Calculations on orthorhombic magnesium orthovanadate (Mg3V2O8) (#64) with r2SCAN+rVV10 yield a self-trapping energy E_ST of a hole of 0.59 eV and a depth of the in-gap state of the self-trapped hole of 1.67 eV. Calculations on orthorhombic BaSi4O9 (#57) with r2SCAN yield a self-trapping energy E_ST of a hole of 1.30 eV, a depth of the in-gap state of the self-trapped hole of 2.90 eV and a STH level depth on oxygen of 2.90 eV. Calculations on orthorhombic Ca2Y2O5 (#63) with r2SCAN yield a self-trapping energy E_ST of a hole of 0.72 eV and a depth of the in-gap state of the self-trapped hole of 1.90 eV. Calculations on rhombohedral thallium(I) hexafluoroantimonate (TlSbF6) (#148) with r2SCAN+rVV10 yield a self-trapping energy E_ST of a hole of 0.98 eV and a depth of the in-gap state of the self-trapped hole of 2.54 eV. Calculations on Rb2HfO3 (Cmcm) with r2SCAN yield a self-trapping energy E_ST of a hole of 0.76 eV and a depth of the in-gap state of the self-trapped hole of 2.35 eV. Calculations on triclinic strontium metagermanate (SrGeO3) (#2) with r2SCAN yield a self-trapping energy E_ST of a hole of 0.77 eV and a depth of the in-gap state of the self-trapped hole of 1.97 eV. Calculations on NaH2S3 (P1) with r2SCAN+rVV10 yield a self-trapping energy E_ST of a hole of 0.51 eV and a depth of the in-gap state of the self-trapped hole of 1.35 eV. Calculations on monoclinic InAs3O9 (#14) with r2SCAN yield a self-trapping energy E_ST of a hole of 1.01 eV and a depth of the in-gap state of the self-trapped hole of 2.44 eV.